{"compound": "otherwise hydrogen-saturated 2×1 silicon (001) surface", "system": "band of the umbrella of GeH3 bonded to Ge (mixed with the umbrella of GeH3 bonded to Si; one mode per cell) at the reacting site after the step Ge2H6(g) → GeH3* + GeH3* (at neighbouring atoms of two dimers in one row (bare Si and bare Ge)), cell area 2.4 nm²", "method": "r2SCAN+rVV10", "remark": "not checked against measurements; this method's intensities are noisy on Si and Ge, and weak ones by twofold or more; the product may have lower forms", "IR intensity per cell with the field normal to the surface [km/mol]": 1.4}